Calculated properties

CCSD(T) with measured sublimation enthalpies predicts that WOF4(g) + 2 Al(CH3)3(g) -> W(s) + 2 Al(CH3)F2(g) + CO(g) + 3 CH4(g) has a ΔH_298K for the reaction of -4.37 eV.

CCSD(T) with measured sublimation enthalpies and rev-vdW-DF2's formation energy of the solid predicts that the reaction ScCp3(g) + 63/5 Al(CH3)2Cl(g) → Al3Sc(s) + 33/10 AlCp(g) + 63/10 Al(CH3)Cl2(g) + 3/2 H2(g) + 87/5 CH3(g) has a ΔH_298K for the reaction of 35.35 eV.

ωB97M-V with measured sublimation enthalpies and rev-vdW-DF2's formation energy of the solid predicts that the reaction Ni(CH2CHCH2)Cp(g) + 13 AlH(CH3)2(g) → NiAl3(s) + Al(CH2CHCH2)(CH3)2(g) + AlCp(g) + 8 Al(CH3)3(g) + 13/2 H2(g) (remark: this method missed its lab check) has a ΔH_298K for the reaction of -7.57 eV.

ωB97M-V with measured sublimation enthalpies and rev-vdW-DF2's formation energy of the solid predicts that the reaction Ni(dmap)2(g) + 3 SiH2Cl2(g) → NiSi2(s) + CH3N(CH3)CH2C(CH3)O(g) + CH3CHCH2(g) + CH3NCH2(g) + SiCl2(g) + H2(g) + 4 HCl(g) + H2O(g) (dmap: 1-dimethylamino-2-propoxide) (remark: this method missed its lab check) has a ΔH_298K for the reaction of 4.42 eV.

CCSD(T) with measured sublimation enthalpies gives the reaction Ir(EtCp)(chd)(g) + 7/2 N2H4(g) → Ir(s) + C6H6(g) + 7 HCN(g) + 9 H2(g) (chd: 1,3-cyclohexadiene) a ΔH_298K for the reaction of 5.04 eV.

ωB97M-V with measured sublimation enthalpies and rev-vdW-DF2's formation energy of the solid predicts that the reaction Ti(N(CH3)2)4(g) + 4 SiH2I2(g) → TiSi2(s) + 2 SiI4(g) + 2 HN(CH3)2(g) + 2 CH3NCH2(g) + 4 H2(g) (remark: this method missed its lab check) has a ΔH_298K for the reaction of 1.31 eV.

ωB97M-V with measured sublimation enthalpies gives the reaction 1/2 [Cu(Me-amd)]2(g) + HCOOH(g) → Cu(s) + HMe-amd(g) + CO2(g) + 1/2 H2(g) (HMe-amd: N,N'-dimethylacetamidine, Me-amd: N,N'-dimethylacetamidinate) (remark: this method missed its lab check) a ΔH_298K for the reaction of -0.73 eV.

ωB97M(2) with measured sublimation enthalpies and rev-vdW-DF2's formation energy of the solid predicts that the reaction Ni(acac)2(g) + 3 SiH2I2(g) → NiSi(s) + 2 SiI3OC(CH3)(CHC(CH3)(O))(g) + 3 H2(g) (acac: acetylacetonate) (remark: the same calculation in ωB97M-V missed its lab check) has a ΔH_298K for the reaction of -2.10 eV.

CCSD(T) with measured sublimation enthalpies gives the reaction Ni(acac)2(g) + 3 N2H4(g) → Ni(s) + 6 HCN(g) + 4 CO(g) + 10 H2(g) (acac: acetylacetonate) a ΔH_298K for the reaction of 8.22 eV.

CCSD(T) with measured sublimation enthalpies predicts that the reaction Ru(dmpd)2(g) + 1/2 CH3OH(g) → Ru(s) + 2 Hdmpd(g) + 1/2 CO(g) (Hdmpd: 2,4-dimethyl-1,3-pentadiene, dmpd: 2,4-dimethylpentadienyl) has a ΔH_298K for the reaction of -0.47 eV.

CCSD(T) with measured sublimation enthalpies gives the reaction Pt(CH3)3Cp(g) + 8 (CH3)2NNH2(g) → Pt(s) + 8 CH3NCH2(g) + 8 HCN(g) + 15 H2(g) a ΔH_298K for the reaction of 8.31 eV.

ωB97M(2) with measured sublimation enthalpies and rev-vdW-DF2's formation energy of the solid predicts that the deposition of MoSi2(s) from MoBr4(g) and 12 SiHCl3(g), releasing 4 SiBrCl3(g), 6 SiCl4(g) and 6 H2(g) (remark: the same calculation in ωB97M-V missed its lab check) has a ΔH_298K for the reaction of -4.18 eV.

ωB97M-V with measured sublimation enthalpies and rev-vdW-DF2's formation energy of the solid predicts that the reaction 2 Co(iPr-amd)2(g) + SiH2I2(g) → Co2Si(s) + 2 HiPr-amd(g) + 2 CH3CH(CH3)NCCH2(g) + 2 CH3CN(g) + C2H4(g) + 2 H2(g) + 2 HI(g) (HiPr-amd: N,N'-diisopropylacetamidine, iPr-amd: N,N'-diisopropylacetamidinate) (remark: this method missed its lab check) has a ΔH_298K for the reaction of 4.49 eV.

CCSD(T) with measured sublimation enthalpies and rev-vdW-DF2's formation energy of the solid predicts that the reaction Sc(N(CH3)2)3(g) + 3/2 Si2Cl6(g) → ScSi(s) + 2 SiCl4(g) + 3 CH3NCH2(g) + H2(g) + HCl(g) has a ΔH_298K for the reaction of 2.82 eV.

ωB97M-V with measured sublimation enthalpies and rev-vdW-DF2's formation energy of the solid predicts that the reaction 2 Ni(iPr-amd)2(g) + 4 [Al(CH3)2Cl]2(g) → Ni2Al3(s) + 4 Al(iPr-amd)Cl2(g) + Al(CH3)3(g) + 13 CH3(g) (iPr-amd: N,N'-diisopropylacetamidinate) (remark: this method missed its lab check) has a ΔH_298K for the reaction of 16.16 eV.

CCSD(T) with measured sublimation enthalpies and rev-vdW-DF2's formation energy of the solid predicts that the reaction 5 Ti(N(CH3)2)4(g) + 9 SiH2Cl2(g) → Ti5Si3(s) + 6 SiHCl3(g) + 20 CH3NCH2(g) + 16 H2(g) has a ΔH_298K for the reaction of 22.56 eV.

CCSD(T) with measured sublimation enthalpies predicts that the reaction MoH2Cp2(g) + 2/3 H2(g) → Mo(s) + 10/3 CH3CCH(g) has a ΔH_298K for the reaction of 3.59 eV.

ωB97M-V with measured sublimation enthalpies and rev-vdW-DF2's formation energy of the solid predicts that the reaction 1/2 [Al(N(CH3)2)3]2(g) + Ni(CH2CHCH2)2(g) → NiAl(s) + 3 CH3NCH2(g) + 2 C2H2(g) + 3/2 H2(g) + 2 CH3(g) (remark: this method missed its lab check) has a ΔH_298K for the reaction of 9.31 eV.

ωB97M-V with measured sublimation enthalpies and rev-vdW-DF2's formation energy of the solid gives the reaction Ti(N(CH3)2)4(g) + SiH3N(CH3)2(g) → TiSi(s) + HN(CH3)2(g) + 4 CH3NCH2(g) + 3 H2(g) (remark: this method missed its lab check) a ΔH_298K for the reaction of 3.97 eV.

ωB97M-V with measured sublimation enthalpies and rev-vdW-DF2's formation energy of the solid predicts that the reaction Cu(dmap)2(g) + 3 AlH(CH3)2(g) → CuAl(s) + 2 Al(CH3)3(g) + 2 Hdmap(g) + 1/2 H2(g) (Hdmap: 1-dimethylamino-2-propanol, dmap: 1-dimethylamino-2-propoxide) (remark: this method missed its lab check) has a ΔH_298K for the reaction of -2.89 eV.

ωB97M(2) with measured sublimation enthalpies predicts that the reaction CoCp2(g) + 20 N2O(g) → Co(s) + 10 CO2(g) + 5 H2(g) + 20 N2(g) (remark: the same calculation in ωB97M-V missed its lab check) has a ΔH_298K for the reaction of -59.64 eV.

ωB97M(2) with measured sublimation enthalpies predicts that the reaction Rh(acac)3(g) + 3/2 chd(g) → Rh(s) + 3 Hacac(g) + 3/2 C6H6(g) (Hacac: acetylacetone (enol), acac: acetylacetonate, chd: 1,3-cyclohexadiene) (remark: the same calculation in ωB97M-V missed its lab check) has a ΔH_298K for the reaction of -1.02 eV.

ωB97M-V with measured sublimation enthalpies gives the reaction of Ti(C6H6)2 vapor with 18 equiv of H2 gas yielding solid titanium and 12 equiv of CH4 gas (remark: this method missed its lab check) a ΔH_298K for the reaction of -12.42 eV.

ωB97M-V with measured sublimation enthalpies and rev-vdW-DF2's formation energy of the solid predicts that the reaction CoCp(CO)2(g) + 2 SiH4(g) → CoSi2(s) + CH3CCH(g) + C2H2(g) + 2 CO(g) + 7/2 H2(g) (remark: this method missed its lab check) has a ΔH_298K for the reaction of 1.19 eV.